First-principles data

r2SCAN ΔSCF run on amorphous InGaZnO_x (In/Ga/Zn molar ratio 5/1/6), Zn atom (neighbours O at 1.96, 1.99 and 2.01 Å; H at 1.75 Å; nearest metal Zn at 3.23 Å; 1.75 Å from the defect) at an O vacancy holding one H (charge +1; as H on metal; the missing O was bonded to 1 In, 1 Ga and 2 Zn; nearest metals Zn at 1.9 Å, In at 2.0 Å, Ga at 2.9 Å, Zn at 3.5 Å and Zn at 3.6 Å) (remark: not checked against measurements; a learned potential made the glass; includes a lasting rearrangement of the glass; without the cell's charged background, about 0.2 eV higher per unit of positive charge) finished: ΔE_B(Zn 2p) with respect to the pristine-film Zn average = 0.20 eV
PBE0-D3(BJ)/SMD//B3LYP-D4 run on the aqueous cleavage of the Sn-O bond of Sn(OH)2F-OSn(OH)3 (a cluster model of SnO2) by acid hydrolysis with H3O⁺, 3 further explicit waters, etchant at 1 mol/L, hydrolysis (remark: this method missed its lab check; the change with temperature is unreliable; the metal has fewer neighbors than in many solids, so may react far more easily than its film; the metal may hold too few waters; ωB97M-V's barriers on metals are below measured ones; forms with a further bridge, which can be much lower, were left out) finished: common logarithm of the transition-state theory (TST) rate per bond per second in 1 molar etchant at 80 °C = 7.0, common logarithm of the transition-state theory (TST) rate per bond per second in 1 molar etchant at 160 °C = 8.0